Computed values

rev-vdW-DF2 predicts that the reaction Ti(CH3)2Cp2* → Ti(CH3)2(Cp)* + (Cp)* on N/Ti-terminated TiN(100) (remark: DFT didn't follow the whole path) has a TS Ti···C distance (bond cleavage) of 2.35 Å, an imaginary frequency of the transition state (magnitude, rigid slab) of 59 cm-1, a net Bader charge of the adsorbate at the transition state of -0.40 e and an E_ZPE(TS) − E_ZPE(IS) of -0.09 eV. rev-vdW-DF2 gives the reaction Ti(CH3)2Cp2* → Ti(CH3)Cp2* + CH3* on Si-terminated C54-TiSi2(111) precovered with 3.9 N(CH3)2 per nm² (1.82 nm² of surface per periodic cell) (remark: the search may have missed a lower arrangement of the layer) a TS Ti···C distance (bond cleavage) of 2.58 Å, an imaginary frequency of the transition state (magnitude, rigid slab) of 487 cm-1, a net Bader charge of the adsorbate at the transition state of -0.16 e and an E_ZPE(TS) − E_ZPE(IS) of -0.01 eV.